Computed values

tetragonal CuFe6Ni7 [P4/mmm], pressurized to 1.5 GPa | EAM (force field) | volume per atom: 11.2 Å³/atom
tetragonal AlKSe2 [I-42d] | GGA-PBEsol | volume per atom: 28.1 Å³/atom